{"compound": "ScBr", "space_group": "R-3m", "method": "r2SCAN+D4", "remark": "the magnetic order is undecided", "net magnetization [μB per atom]": 0.42}
{"compound": "ClMg2O4P", "space_group": "Pna21", "method": "r2SCAN+rVV10", "net magnetization [μB per atom]": 0.00}
{"compound": "ordered Hf0.5Zr0.5O2", "space_group": "P21/c", "method": "hybrid DFT (HSE06)", "net magnetization [μB per atom]": 0.00}
{"compound": "Cu6MoSe8Ti", "space_group": "P-42m", "method": "r2SCANh", "net magnetization [μB per atom]": 0.00}
{"compound": "Ru2Be2Al", "space_group": "I4/mmm", "method": "DFT (r2SCAN)", "remark": "the magnetic order is undecided", "net magnetization [μB per atom]": 0.00}
{"compound": "NaMgVO4", "space_group": "Pnma", "method": "r2SCAN+U", "net magnetization [μB per atom]": 0.00}
{"compound": "Ca2GeLaN", "space_group": "P4/mmm", "method": "DFT (r2SCAN)", "net magnetization [μB per atom]": 0.00}
{"compound": "Ba3C3IrN3", "space_group": "P63/m", "method": "r2SCAN+rVV10", "net magnetization [μB per atom]": 0.00}
{"compound": "FeGe2LiO6", "space_group": "C2/c", "method": "r2SCAN+U", "net magnetization [μB per atom]": 0.00}
{"compound": "TbSnO3Cl", "space_group": "C2/m", "method": "hybrid DFT (HSE06)", "remark": "4f moments left out", "net magnetization [μB per atom]": 0.00}
{"compound": "Ag7F48K24La", "space_group": "P-1", "method": "DFT (r2SCAN)", "remark": "the magnetic order is undecided", "net magnetization [μB per atom]": 0.07}
{"compound": "HfMnNi6", "space_group": "P63/mmc", "method": "DFT (r2SCAN)", "net magnetization [μB per atom]": 0.67}
{"compound": "Ag16CuHg8S24Se8Sn7", "space_group": "Cm", "method": "r2SCAN+rVV10", "net magnetization [μB per atom]": 0.00}
{"compound": "ordered Ga0.2Al0.8Sb", "space_group": "R3m", "method": "r2SCAN+rVV10", "net magnetization [μB per atom]": 0.00}
{"compound": "AgAsS", "space_group": "Pnma", "method": "r2SCAN+rVV10", "net magnetization [μB per atom]": 0.00}
{"compound": "IrPt5", "space_group": "P-3m1", "method": "DFT (r2SCAN)", "net magnetization [μB per atom]": 0.00}
{"compound": "Ta2Te3", "space_group": "C2/m", "method": "r2SCAN+rVV10", "net magnetization [μB per atom]": 0.00}
{"compound": "MgMoN2", "space_group": "P63/mmc", "method": "DFT-PBEsol", "net magnetization [μB per atom]": 0.00}
{"compound": "K2Se4Zn3", "space_group": "Ibam", "method": "DFT (r2SCAN)", "net magnetization [μB per atom]": 0.00}
{"compound": "Ba7GaO48Ta16", "space_group": "Cm", "method": "B3LYP", "remark": "the magnetic order is undecided", "net magnetization [μB per atom]": 0.01}
{"compound": "BaIn", "space_group": "Cmcm", "method": "r2SCAN+rVV10", "net magnetization [μB per atom]": 0.00}
{"compound": "F48MnPb7Rb24", "space_group": "P-1", "method": "DFT (r2SCAN)", "net magnetization [μB per atom]": 0.00}
{"compound": "GeN4PbZn2", "space_group": "Pmn21", "method": "DFT (r2SCAN)", "net magnetization [μB per atom]": 0.00}
{"compound": "BiMg2Rh3", "space_group": "P-3m1", "method": "DFT (r2SCAN)", "net magnetization [μB per atom]": 0.00}
{"compound": "CaZn2AlSi", "space_group": "I4mm", "method": "DFT (r2SCAN)", "net magnetization [μB per atom]": 0.00}
{"compound": "Y36CrMo5O72", "space_group": "P-1", "method": "DFT (r2SCAN)", "net magnetization [μB per atom]": 0.00}
{"compound": "CuNi15Si24", "space_group": "P3m1", "method": "DFT (r2SCAN)", "net magnetization [μB per atom]": 0.00}
{"compound": "CaCuSb", "space_group": "P63/mmc", "method": "DFT (r2SCAN)", "net magnetization [μB per atom]": 0.00}
{"compound": "stannite-type CdCu2SiTe4", "method": "DFT (r2SCAN)", "net magnetization [μB per atom]": 0.00}
{"compound": "C3Ta2Zr2", "space_group": "R-3m", "method": "DFT (r2SCAN)", "net magnetization [μB per atom]": 0.00}
{"compound": "Au3Lu", "space_group": "Pmmn", "method": "DFT (r2SCAN)", "net magnetization [μB per atom]": 0.00}
{"compound": "PbMg8Hg3Se12", "space_group": "P1", "method": "HSEsol", "net magnetization [μB per atom]": 0.00}